ZrTaAlC (space group P63mc), (10-10) surface, 10.9 Å film; HSE06; DOS near E$_{F}$ (about ±0.2 eV): 0.467 states/eV per atom
Al$_{4}$Ir$_{5}$Mo (101) (space group P4/mmm), 11.4-Å-thick slab; r²SCAN; DOS near E$_{F}$ (about ±0.2 eV): 0.358 states/eV per atom
Rh$_{2}$UGe$_{2}$ (100) (space group P4/nmm), 4.1-Å-thick slab; PBEsol (remark: not the ground state); DOS near E$_{F}$ (about ±0.2 eV): 1.421 states/eV per atom; spin polarization around the Fermi energy: 61.20 %; largest atomic spin magnetic moment: 1.497 Bohr magnetons
Zn$_{5}$NiTi$_{2}$ (space group I4/mmm); PBEsol; DOS near E$_{F}$ (about ±0.2 eV): 0.671 states/eV per atom; G$_{Hill}$: 50.99 GPa; polycrystalline Young's modulus (Hill): 134.9 GPa; single-crystal elastic constant C11: 177.0 GPa; single-crystal elastic constant C12: 87.89 GPa; single-crystal elastic constant C13: 113.0 GPa
Mo$_{6}$NbTa$_{5}$ (001) (space group Immm), 20.3-Å-thick slab; r²SCAN; DOS near E$_{F}$ (about ±0.2 eV): 0.718 states/eV per atom
Cu$_{4}$RuY$_{5}$ (101) (space group P4/mmm), 10.0-Å-thick slab; PBEsol (remark: doubtful); DOS near E$_{F}$ (about ±0.2 eV): 0.827 states/eV per atom
RuV$_{3}$ (110) (space group Fm$\bar{3}$m), 6.3-Å-thick slab; PBEsol; DOS near E$_{F}$ (about ±0.2 eV): 1.283 states/eV per atom
Al$_{2}$Cr, (001) slab, t ≈ 12 Å, outermost Al atoms replaced with Ga; r²SCAN; DOS near E$_{F}$ (about ±0.2 eV): 0.435 states/eV per atom; spin polarization around the Fermi energy: -5.08 %; largest atomic spin magnetic moment: 3.616 Bohr magnetons